First-principles data

Sc4SbAsS2 in R-3m, 2 + 2 superlattice
functional: rMS-RPBEl
average DOS within approximately ±0.4 eV of the Fermi level: 0.399 states/eV per atom

MnGaB in C2/m
functional: PBEsol+DMFT
largest local d moment surviving at long times in the paramagnet: 0.257 μ_B
maximum short-time (τ = 0) d-shell moment: 1.908 μ_B
effective mass enhancement: 1.384

cubic LuLa3O in Pm-3m, cubic
functional: SevenNet-l3i5 (machine-learned potential)
enthalpy of formation: -1.12 eV atom⁻¹

tetragonal Y3PtZn2 in P4/mmm, tetragonal
functional: r2SCAN meta-GGA
enthalpy of formation: -0.73 eV atom⁻¹

Hf2Zr2C in P4mm, 2 + 2 superlattice
functional: PET-OMAD-S (machine-learned potential)
enthalpy of formation: -0.32 eV atom⁻¹

cubic MnCoPtAl in F-43m, cubic
functional: GGA-PBEsol
a: 5.911 Å
density: 10.80 g/cm^3
average nearest-neighbor distance ⟨d_NN⟩: 2.560 Å
mean separation ⟨d⟩ between aluminum and its 8 closest neighbors: 2.560 Å

trigonal Rb2InGaAs2H2 in P3m1, trigonal, (1,1) superlattice
functional: r2SCAN meta-GGA
m_e*: 0.09 m_e

tetragonal MoRh in P4/mmm, tetragonal
functional: M11-L
average DOS within approximately ±0.4 eV of the Fermi level: 0.661 states/eV per atom

monoclinic UAs2O6 in C2/m, monoclinic
functional: MACE-MPA-0+D3(BJ) (machine-learned potential)
bulk modulus K: 41 GPa

YAgTe2 in P-3m1
functional: PET-OMat-S (machine-learned potential)
VRH shear modulus G: 15.07 GPa
modulus of elasticity (Hill average): 40.78 GPa
elastic stiffness c11: 72.24 GPa
elastic stiffness c12: 31.66 GPa
elastic stiffness c13: 33.53 GPa
elastic stiffness c33: 74.51 GPa

orthorhombic Pb3SnSe2S2 in Pmm2, orthorhombic, (1,1) superlattice
functional: GGA-PBEsol
enthalpy of formation: -0.50 eV atom⁻¹

orthorhombic Li4CaPbP2H2 in Amm2, orthorhombic, (1,1) superlattice
functional: SevenNet-0 (machine-learned potential)
volume: 16.0 Å³ per atom